DFT results

Q: What does r²SCAN+U give for monoclinic La$_{5}$Ti$_{3}$O$_{12}$ (No. 14)?
A: The volume is 14 Å³/atom.

Task: estimate the r²SCAN+rVV10 result for CuPtMo2S6 (P3m1) (remark: the magnetic order is undecided).
Answer: maximum local moment m$_{max}$ 0.33 μ_B, μ_0M_s 0.04 T, absolute DOS spin polarization at E$_{F}$ 7 % and ferromagnetic stabilization energy relative to the lowest competing magnetic order 0.0 meV per magnetic atom

As measured, V2O5 (Pmmn) has an electronic permittivity of 4.
Q: What does r2SCAN give for monoclinic V$_{2}$O$_{5}$ (No. 8)?
A: The high-frequency dielectric constant ε$_{∞}$ (r2SCAN) is 4.84.

Task: estimate the r²SCAN+U+rVV10 result for Pb2TiO3 (Cmcm).
Answer: ΔH$_{f}$ -1.9 eV/atom

Task: estimate the r2SCAN result for monoclinic Na$_{3}$Os$_{2}$Sb$_{5}$ (No. 7).
Answer: theoretical direct gap E$_{g}$^dir 0.10 eV

Task: estimate the r2SCAN result for triclinic Mo$_{7}$S$_{8}$ (No. 2).
Answer: ΔH$_{f}$ -0.7 eV/atom

Task: estimate the r²SCAN+U result for tetragonal NiMn$_{2}$O$_{6}$ (No. 136).
Answer: ΔH$_{f}$ -1.4 eV/atom

Task: estimate the r2SCAN result for monoclinic CaYMnZrO$_{6}$ (No. 9).
Answer: E(lowest non-altermagnetic order) − E(lowest altermagnetic order) -70.9 meV per magnetic atom